First-principles data

With r²SCAN+rVV10, we obtain for SiMe3(NHSiMe3) adsorbed on fluorinated wurtzite ZnO(10-10), with 11.9 F per nm² (coverage 0.50 per nm², intact) (remark: the surface is metastable, as it has a lower form; a bond of the surface opens) a distortion energy of the surface on adsorption of 0.92 eV, an adsorbate distortion energy of 0.30 eV, an adsorbate-slab interaction energy, excluding deformation energies of -2.85 eV and a change in nonlocal dispersion energy on adsorption of -0.50 eV.

With r²SCAN+rVV10, we obtain for GaEt3 adsorbed on Si(100)-(2×1), with one OH and one H on each dimer, and every OH on the same side of the row (coverage 0.85 per nm², intact) a distortion energy of the surface on adsorption of 0.10 eV, an adsorbate distortion energy of 0.17 eV, an adsorbate-slab interaction energy, excluding deformation energies of -1.28 eV and a change in nonlocal dispersion energy on adsorption of -0.45 eV.

With r²SCAN+rVV10, we obtain for the H2/CoSi2(111) adsorption system, bare substrate with Si-Co-Si trilayer termination (coverage 0.91 per nm², intact) (remark: at best metastable, as a reacted form is lower in r2SCAN+rVV10) a distortion energy of the surface on adsorption of 0.00 eV, an adsorbate distortion energy of 0.00 eV, an adsorbate-slab interaction energy, excluding deformation energies of -0.04 eV, a change in nonlocal dispersion energy on adsorption of -0.03 eV, a change in zero-point vibrational energy on adsorption of 0.03 eV and a maximum harmonic frequency of the adsorbate of 4391 1/cm.

Calculations on hexafluoroacetylacetone (enol) adsorbed on fluorinated monoclinic HfO2(001), with 7.6 bridging F per nm² (coverage 0.95 per nm², intact) with r²SCAN+rVV10 (remark: one of several forms of this termination; the surface is metastable, as it has a lower form; at best metastable, as a reacted form is lower in r2SCAN+rVV10) yield a distortion energy of the surface on adsorption of 1.65 eV, an adsorbate distortion energy of 2.60 eV, an adsorbate-slab interaction energy, excluding deformation energies of -5.62 eV and a change in nonlocal dispersion energy on adsorption of -0.74 eV.